First-principles data

crystal, case, method, remark, ¹⁴N isotropic hyperfine coupling constant [MHz], ¹⁴N dipolar HFCC A_dip (A∥ = A_iso + 2A_dip) [MHz], ¹⁴N nuclear quadrupole coupling constant [MHz], net unpaired spin inside the atomic Voronoi polyhedron [electrons]
beta-Si₃N₄, "substitutional B on the Si site complexed with substitutional P on the Si site, charge -1, spin 1/2, about C1 symmetry, nucleus: N with 1 B at 1.60 Å, 1 P at 1.67 Å and 1 Si at 1.76 Å, 1.67 Å from the atom with the most spin", PBEsol on HSE06 geometries, this charge is never the stable one, 56.6, 4.24, -2.37, 0.097